DFT (r2SCAN) gives IrPt₄ in I4/m a volume of 15.1 Å³ per atom.